learned potential, on a structure that it relaxed and DFT didn't predicts that a (001)-oriented tetragonal AgCuBeI₄ surface (space group I-4) has an adsorption energy of CO predicted by a machine-learned interatomic potential on its own optimized structure, with no DFT optimization of -0.60 eV.